r2SCAN+rVV10 gives 197Au Mössbauer spectroscopy of Y6AuTe2 (P-62m) a quadrupole splitting (Au) of 3.05 mm/s, a field gradient Vzz (Au) of 28.7 ×10²¹ V/m² and a field gradient's asymmetry (Au) of 0.00. r2SCAN+rVV10 predicts that In3AsSe3 (Cm) has a rms displacement along one axis at 298 K (In) of 0.128 Å, a rms displacement along one axis at 298 K (As) of 0.118 Å and a rms displacement along one axis at 298 K (Se) of 0.140 Å. r²SCAN gives CoNi5Pt6 (Immm) a field gradient's asymmetry (Co) of 0.12. r2SCAN+rVV10 with HSE06 band edges gives a vanadium interstitial in alpha-vanadium(V) oxide a transition level above valence band (+5/+3) of 1.57 eV and a transition level below conduction band (+5/+3) of 1.69 eV. r2SCAN+rVV10 gives Im-3m Nb(110) on Cm B4C(010) an interface dipole of -0.42 eV. r²SCAN gives a film of NiSi on GaN(0001) an interface energy of 1.67 J/m². r²SCAN predicts that 197Au Mössbauer spectroscopy of BaAu3Si (R3m) has a quadrupole splitting (Au) of -3.86 mm/s, a field gradient Vzz (Au) of -35.6 ×10²¹ V/m² and a field gradient's asymmetry (Au) of 0.35. r²SCAN gives Mg6IrPt2 (P-3m1) a field gradient Vzz (Ir) of 3.38 ×10²¹ V/m², a field gradient's asymmetry (Ir) of 0.00, a quadrupole coupling size (Ir) of 66.8 MHz, a highest NQR line (Ir) of 33.4 MHz, a field gradient Vzz (Pt) of -3.54 ×10²¹ V/m² and a field gradient's asymmetry (Pt) of 0.00. r2SCAN with HSE06 band edges predicts that interstitial N in Ge3N4 (P31c) (remark: further charges may be stable) has a transition level above valence band (+3/+1) of 1.09 eV and a transition level below conduction band (-1/-3) of 0.47 eV. r2SCAN with HSE06 band edges gives a Fe-for-Sc substitution (Fe(Sc)) in scheelite-type scandium vanadate (I4_1/a) (in the growth environment that most promotes this defect) a formation energy with Fermi level at valence band top (charge +3) of -1.23 eV and a formation energy with Fermi level at valence band top (charge +1) of 0.35 eV. r²SCAN predicts that Li2CdUSe4 (P2/m) has a mean Bader charge (Li) of 0.91 e, a mean Bader charge (Cd) of 0.90 e, a mean Bader charge (U) of 1.99 e and a mean Bader charge (Se) of -1.17 e. r2SCAN+rVV10 with HSE06 band edges predicts that a C-for-O substitution (C(O)) in Te4O9 (R-3) (at (0.03, 0.77, 0.55), Wyckoff 18f, μi from equilibrium with the crystal's decomposition phases) (remark: further charges may be stable) has a formation energy with Fermi level at valence band top (charge +3) of 0.32 eV.